Task: estimate the r2SCAN meta-GGA result for an N dangling bond (backed by two Si) with added F near the interface of Si3N4 on the polar faces of GaN (2.7 Å into the amorphous Si3N4 from interface 1, the Ga face, (0001), of GaN against Si3N4) (remark: one site in one model; shallow levels aren't counted; a lower structure may be missing; the passivant doesn't stay bonded at the defect; the defect moves or rebonds away from this site).
Answer: stable charge with the Fermi level at the VBM of GaN 0.00 e and stable charge with the Fermi level at the CBM of GaN -2 e